Calculations on Al$_3$PAs$_2$ [Pmm2] with PBEsol yield a polycrystalline longitudinal sound velocity of 6.342 km s⁻¹, a polycrystalline transverse sound velocity of 3.554 km s⁻¹ and a θ$_D$^el of 420.2 K.
Calculations on LaY$_3$O$_4$F$_4$ [I4mm] with r2SCAN yield a volumetric mass density of 5.379 g cm⁻³, an average distance from each atom to its closest neighbor of 2.340 angstrom, a length of lattice vector a of 5.511 angstrom, a unit-cell parameter c of 11.09 angstrom, an avg. distance from Y to its 8 NNs of 2.378 angstrom and an avg. distance from La to its 8 NNs of 2.460 angstrom.